Calculated properties

* the reaction CH3OH* → CH3O* + H* on Mo(110) precovered with 1.7 PhEt per nm², 1.75 nm² cell, PhEt: ethylbenzene: RPBE//rev-vdW-DF2 (remark: the search may have missed a lower arrangement of the layer; the clean surface's cell may differ in width) ΔE<sub>a</sub>,app (covered − clean), with gas-phase reference states 0.34 eV
* reaction H2* → 2 H* on Ru(0001) precovered with 1.3 PhEt per nm², 1.59 nm² cell, PhEt: ethylbenzene: RPBE//rev-vdW-DF2 (remark: the clean surface's cell may differ in width) ΔE<sub>a</sub>,app (covered − clean), with gas-phase reference states 0.21 eV